Simulation summary

Task: estimate the optB88-vdW//rev-vdW-DF2 result for the splitting of cyclo[CH2CH2CH2CH2CH2CH2CH2CH2] into cyclo[CH2CH2CH2CH2CH2CH2CH2CH] and atomic hydrogen on silicon-terminated IrSi(011) (all species adsorbed, axes b < a < c) (remark: not checked against measurements).
Answer: ΔE_r (each adsorbed species calculated separately) -0.25 eV

Q: What does DFT-r2SCAN give for a freestanding nanowire (growth direction [10-10], diameter 0.83 nm) of WC (No. 187) (26 atoms per repeat, as W13C13, 300 K, current along the wire) (remark: not checked against measurements; magnetic here, unlike the bulk, perhaps spuriously; another spin state competes; the k-mesh may miscount a channel)?
A: The ballistic conductance is 2.27 G₀, the ballistic electrical conductance divided by cross-section area is 0.327 ×10¹⁵ S/m², the ballistic conductance per unit area relative to bulk is 1.24, the CRTA conductivity divided by the bulk value at identical τ is 0.594 and the majority-spin fraction of the ballistic conductance is 51 %.

Q: What does DFT-r2SCAN give for an O atom (bonded to 1 In, 1 Ga and 1 Zn; 3.13 Å from the defect) at an O vacancy (charge 0; the missing O was bonded to 1 In, 1 Ga and 1 Zn; nearest metals In at 1.6 Å, Ga at 1.7 Å, Zn at 1.8 Å, In at 3.7 Å and Zn at 4.0 Å) in amorphous InGaZnO4 of low density (4.75 g/cm³) (remark: such values missed their lab check; a learned potential made the glass)?
A: The ¹⁷O quadrupole coupling C_Q (eQV_zz/h) is 4.75 MHz and the EFG tensor asymmetry is 0.66.

Task: estimate the r²SCAN+rVV10//rev-vdW-DF2 result for the decomposition of surface-bound SiH2N(CH3)2 to surface-bound SiHN(CH3)2 and hydrogen adatom on Mo(321) (remark: the same calculation in rev-vdW-DF2 missed its lab check).
Answer: energy barrier for the surface reaction from the adsorbed initial state 0.10 eV

Task: estimate the rev-vdW-DF2//r²SCAN+rVV10 result for the reaction CuCl(py)* → CuCl(py)(g) (py = pyridine) at the added Cu atom (originally bonded to 3 Cu) on adatom on Cu(111) (1.37 nm² cell) (remark: not checked against measurements).
Answer: energy to desorb the etch product 1.62 eV

Task: estimate the DFT (LDA) result for Ba-substituted perovskite SrTiO3 (1 Ba on Sr sites per 4 formula units) ((110) film at 0% biaxial strain, space group Pm) (remark: not checked against measurements; for one orientation of the dopants; its symmetry isn't settled).
Answer: calculated band gap 1.90 eV

Q: What does ωB97M-V/SMD//B3LYP-D4 with no outer waters and a literature proton hydration energy give for the H⁺-consuming reaction of aqueous [VO2Cl(OH)]⁻ with Cl⁻ yielding [VO2Cl2]⁻ + H2O (remark: not checked against measurements, and ωB97M-V/SMD's mean absolute error on binding constants is 8.1 log units)?
A: The decadic logarithm of K_eq at 25 °C is 4.5 and the standard molar Gibbs energy of reaction at 25 °C is -25.7 kJ/mol.

Task: estimate the rev-vdW-DF2 result for the reaction Al(CH3CH(CH2)CH3)2F* → Al(CH3CH(CH2)CH3)2* + F* on Al-terminated γ-TiAl(110) (remark: this method missed its lab check).
Answer: energy barrier for the surface reaction from the adsorbed initial state 0.58 eV and apparent activation energy relative to the gas-phase reactant -1.13 eV

Task: estimate the DFT-HSE06 result for interstitial H near the Si3N4/Si(001) interface (2.1 Å into the Si from interface 1, bonded to 1 Si at charge +1, bonded to 1 Si at charge -1) (remark: one site in one model; shallow levels aren't counted; its depth differs with its charge).
Answer: preferred charge state for a Fermi level at the Si valence-band edge 1 e and q(E_F = E_C), Si 0.00 e

Task: estimate the LAK on r²SCAN geometries result for an O atom (bonded to 1 Ga and 2 Zn at 1.84 to 1.95 Å) in amorphous Ga-Zn-O with Ga:Zn = 1:5 (defect-free, quenched sample 2) (remark: such values missed their lab check; a learned potential made the glass; the sign means little, as η is near 1).
Answer: ¹⁷O quadrupole coupling C_Q (eQV_zz/h) -4.35 MHz

Task: estimate the DFT-PBEsol result for yttrium- and molybdenum-doped TiO2 anatase (2 Y and 1 Mo in place of titanium in 8 formula units) (lowest arrangement found, stress-free, space group P1, the ideal anatase cell's axes a ≤ b, single domain at 0 K and fixed strain) (remark: the same calculation in r2SCAN+rVV10 missed its lab check; the anatase cell is partly reconstructed; seems to include a switch that may be irreversible; the cell is polar, so this may be a frozen ferroelectric's response).
Answer: large-signal permittivity along b over ±1 MV/cm 88.8, induced polarization along b at 1 MV/cm (stiffer sense) 3.66 μC/cm2, b-axis energy storage density (ESD) at 1 MV/cm in the stiffer sense 1.71 J/cm³, field-induced polarization at 1 MV/cm along b in the softer sense 11.89 μC/cm2 and energy stored per unit volume in a 1 MV/cm field along the softer of the ±b directions 2.44 J/cm³

Task: estimate the ωB97M-V//ωB97X-D3(BJ) result for the gas-phase abstraction Pt(MeCp)(CH3)3 + H → Pt(cyclo[C(CH2)CHCHCHCH])(CH3)3 + H2 (remark: this method missed its lab check on transition metals' reaction enthalpies).
Answer: enthalpy change of the reaction at 298 K -44.1 kJ/mol, Gibbs free energy of reaction at 100 °C and 1 bar -49.1 kJ/mol, Gibbs free energy of reaction at 200 °C and 1 bar -51.2 kJ/mol, Gibbs free energy of reaction at 300 °C and 1 bar -53.5 kJ/mol and Gibbs free energy of reaction at 400 °C and 1 bar -56.0 kJ/mol